Simulation summary

r2SCAN run on orthorhombic Sr2CaAlSi2 [Ibam, #72] finished: density = 2.90 g/cm³
r2SCAN run on Ba2AuScO6 [R-3m] finished: density = 7.04 g/cm³
r²SCAN+rVV10 run on tetragonal ordered Ag2Se0.5S0.5 [I4_1md, #109] finished: density = 6.53 g/cm³ [observed: Ag2Se0.5S0.5 (aguilarite, P21/c): density = 7.6 g/cm³]
r²SCAN+U run on cubic NiHfF6 [Fm-3m, #225] finished: density = 4.58 g/cm³
r2SCAN run on Nb3Sb3O13 [Cm] finished: density = 4.79 g/cm³
r²SCAN+rVV10 run on cubic Cs2RuCl6 [Fm-3m, #225] finished: density = 3.72 g/cm³
r²SCAN+U run on triclinic YbVO3 [P-1, #2] finished: density = 8.25 g/cm³
r²SCAN+rVV10 run on SnNTe [P21/c] finished: density = 4.48 g/cm³
r²SCAN+rVV10 run on triclinic C18H12N2O4Zn [P-1, #2] finished: density = 1.61 g/cm³
r2SCAN run on Sr6AlRu2O12 [C2/m] finished: density = 5.59 g/cm³
r2SCAN run on monoclinic Ag5SbO5 [C2/m, #12] (remark: elastically unstable) finished: density = 7.80 g/cm³
r2SCAN run on tetragonal Sr2ZrIrO6 [I4/m, #87] finished: density = 7.06 g/cm³
r2SCAN run on tetragonal ScNi2Sb2 [P4/nmm, #129] finished: density = 7.20 g/cm³
r²SCAN+rVV10 run on monoclinic Tl3Ce2YSe6 [C2/m, #12] finished: density = 6.68 g/cm³
r2SCAN run on monoclinic CeEr3S6 [P2_1/m, #11] (remark: 4f levels left out) finished: density = 5.96 g/cm³, net moment without the 4f moments of Er = 1 μB per formula unit
r²SCAN+U run on monoclinic LiFeGe2O6 [C2/c, #15] finished: density = 4.43 g/cm³